- Hf2 N3 Sc1 (P$\bar{3}$m1, no. 164), boron at an interstitial site (B$_\text{i}$): r2SCAN (remark: with one N atom pushed out of its site) B binding energy (one added atom) -3.38 eV, excess volume of the cell with one added B atom over the pristine cell 14.3 Å3
- HfWO4 (Cmmm), (100) surface: r2SCAN surface energy σ 1.44 J/m2